DFT results

Task: estimate the r2SCAN+rVV10 result for monoclinic Zn3AgKS4 (Cm, No. 8).
Answer: CBM effective mass 0.24 m_e

Q: What does HSE06 give for tetragonal AlInMgSe4 (I-4, No. 82)?
A: The calculated electronic band gap is 2.83 eV.